{"compound": "Cs3(SeO4)F", "space_group": "I4/mcm", "method": "DFT-r2SCAN", "mean Bader basin volume (Cs) [Å³]": 34.6, "mean Bader basin volume (Se) [Å³]": 8.3, "mean Bader basin volume (O) [Å³]": 18.1, "mean Bader basin volume (F) [Å³]": 17.4}